Simulation summary

| formula | system | functional | remark | result |
|---|---|---|---|---|
| gaseous SbH2(NEt2) | name: (diethylamido)dihydridoantimony | binary-encounter-Bethe (BEB) theory on Hartree-Fock orbitals with an ωB97M-V threshold | not checked against measurements | electron energy E$_{max}$ at peak ionization cross section 70 eV |
| the reaction AlH(CH3)2* → Al(CH3)2* + H* on Al/Rh-terminated RhAl(110) precovered with 15.8 Rh per nm² | 1.01 nm² cell | RPBE//rev-vdW-DF2 | an adsorbed state may be short-lived; the top lies below the separated reactants or products | transition-state energy relative to the separately adsorbed products -0.09 eV |
| AlN | Be incorporated on the Al sublattice, net spin 1 μB at charge 0 and 0 μB at charge -1 | HISS | the carrier changes its orbital on the way; such barriers missed their lab check, and real ones can be far lower | Marcus activation energy for electron capture by the defect in charge state 0 2.47 eV; E$_b$ (Marcus), hole capture, q = -1 0.00 eV |
| planar-constrained layered-hexagonal Al$_{0.75}$Sc$_{0.25}$N:As (As on 2.08% of anion sites) | stress-free, one quasi-random Al36Sc12N47As cell | r2SCAN+rVV10 | not checked against measurements | a-axis lattice constant 3.404 Å; cell length c 4.315 Å |